* Ti4RuAlC2 (#187): PET-OMat-S (machine-learned potential) formation enthalpy -0.66 eV/atom
* RhPt2Al2 (#164): vdW-DF3-opt1 calculated bandgap energy 0.00 eV
* BaLa2Se3 (#164), under +3.6% shear between [11-20] and [0001]: DFT (PBEsol) density of states within about 0.2 eV of the Fermi energy 0.468 states/eV per atom, E_strained − E_unstrained 6.053 meV/atom, tangential stress 1.844 GPa
* MgBeSi2As4 (#82): hybrid DFT (HSE06) calculated bandgap energy 1.82 eV
* CsAgC2 (#131): vdW-DF2 formation enthalpy -0.01 eV/atom
* GeSi3C3Sn (#6): hybrid DFT (HSE06) formation enthalpy 0.28 eV/atom
* TiVSi2 (#10): WC calculated bandgap energy 0.00 eV
* half-Heusler CuMgBi (F-43m), at 3 GPa: hybrid DFT (HSE06) mean atomic volume 20.7 Å³ per atom
* La2Ni2GeAs (P-6m2): SevenNet-l3i5 (machine-learned potential) mean atomic volume 21.0 Å³ per atom
* Ra2SrBr6 (#189): AM05 hole conductivity effective mass (directional harmonic mean) 0.872 m_0
* Sc3InGa2N6 (#47): PET-MAD-S 1.6 (machine-learned potential) polycrystalline shear modulus in the Voigt-Reuss-Hill approximation 137.2 GPa, Young's modulus E in the Hill approximation 336.4 GPa, Poisson's ratio (Hill) 0.226, longitudinal acoustic velocity (polycrystalline average) 8.064 km/s, polycrystalline transverse sound velocity 4.801 km/s, Debye temperature ΘD from the average sound velocity 711.6 K
* In4PAsSb2 (#25): hybrid DFT (HSE06) calculated bandgap energy 0.36 eV
* Ti4CuInC2 (#187): hybrid DFT (HSE06) formation enthalpy -0.64 eV/atom
* Ti5Ru (#65): RPA@r2SCAN formation enthalpy -0.22 eV/atom
* HfSeTe (#156), +3.6% [11-20] uniaxial strain: optB88-vdW density of states within about 0.2 eV of the Fermi energy 0.182 states/eV per atom
* BeCdHgTe3 (P3m1): rMGGAC calculated bandgap energy 1.82 eV